When dissociative ionization of gas-phase Ti(SiCl3)Cl3 by electron impact to give Ti(SiCl3)Cl2⁺ + Cl + 2e⁻ is calculated with B2GP-PLYP-D3(BJ)//ωB97X-D3(BJ) (remark: not checked against measurements; a ground state's spin is unsure), the reaction threshold energy from thermochemistry at 0 K is 11.60 eV. When RuO(dmpd) adsorbed on Ru(0001) (dmpd: 2,4-dimethylpentadienyl) is calculated with r²SCAN+rVV10//rev-vdW-DF2 (remark: the same calculation in rev-vdW-DF2 missed its lab check), the E_f (vs. Ru(s), CH4(g), H2O(g), H2(g)) is 5.58 eV. We ran transition-state theory on optB88-vdW//r²SCAN+rVV10 on the reaction [C4H10O3P]H* + HfCl4 → [C4H10O3P]HfCl3* + HCl at a full inhibitor layer of butylphosphonic acid (bound by BuPO3H2 + OH* → PC4H10O3* + H2O; 4.5 per nm²), less one molecule per cell, on m-ZrO2(-111) hydroxylated with 4.5 bridging OH nm⁻² (1.33 nm² surface unit cell, gas-phase pressure of 10 Pa) (remark: not checked against measurements; an unconfirmed saddle; the reference layer relaxed to a lower form; with estimated vibrations) and found that its Arrhenius activation energy Ea with the adsorbed state as initial state, T = 250 °C is 0.47 eV, its log10 of the rate constant from the adsorbed state in s⁻¹ at 250 °C is 7.7 and its decadic logarithm of the reaction probability per incident molecule at 250 °C is -3.0. When an O atom (bonded to 4 Zn; 2.66 Å from the defect) at interstitial H (charge -1; as H on metal; nearest metals Zn at 1.7 Å, Zn at 1.7 Å, In at 2.6 Å, Zn at 2.8 Å and Zn at 3.0 Å) in amorphous In-Zn-O with In:Zn = 1:3 is calculated with DFT-r2SCAN (remark: such values missed their lab check; a learned potential made the glass; usually not the lowest form at this charge; includes a lasting rearrangement of the glass), the electric quadrupole coupling constant C_Q of the O-17 nucleus is 2.45 MHz and the η (EFG) is 0.39. We ran RPBE//r²SCAN+rVV10 on H2O adsorbed on a full inhibitor layer of ethanol (bound by EtOH → C2H5O* + ½ H2; 5.9 per nm²) on clean Mo(110) (1.54 nm² of surface per supercell) (remark: r2SCAN+rVV10 missed its lab check on layers' densities and losses; includes a rearrangement of the surface; the reference surface relaxed to a lower form) and found that its adsorption energy for molecular (undissociated) adsorption, negative if favorable is 0.14 eV. We ran HSE06 on r²SCAN geometries on an In atom (bonded to 6 O; to 5 O without the defect; 3.20 Å from the defect) at interstitial H (charge -1; as a hydroxyl; nearest metals Ga at 2.3 Å, Ga at 2.4 Å, Ga at 3.0 Å, Ga at 3.0 Å and Ga at 3.1 Å) in low-density amorphous InGaZnO4 (5.53 g/cm³) (remark: such values missed their lab check, which had only other elements; a learned potential made the glass; metals trap two of the electrons, and in HSE06 such forms are almost never as stable as charge +1; includes a lasting rearrangement of the glass) and found that its ¹¹⁵In NQCC (C_Q) is 186 MHz. When the electron-induced loss of a singly charged hydrogen cation from gas-phase SiHF2I leaving neutral SiF2I and 2 free electrons is calculated with r²SCAN-D4//ωB97X-D3(BJ) (remark: not checked against measurements), the reaction threshold energy from thermochemistry at 0 K is 17.35 eV. We ran transition-state theory on HSE06-D3(BJ)//r²SCAN+rVV10 on tetrakis(dimethylamido)hafnium adsorbed on a full inhibitor layer of bis(dimethylamino)dimethylsilane (bound by SiMe2(NMe2)2 + H* → SiC4H12N* + C2H7N; 2.0 per nm²) on (0001) surface of β-Si3N4 with 6.0 OH and 6.0 NH groups per square nanometre (1.50 nm² surface unit cell, gas-phase pressure of 10 Pa) (remark: not checked against measurements; the slab has a lower form; with estimated vibrations) and found that its lg θeq for molecular adsorption at 250 °C, with no reactions considered is -9.7.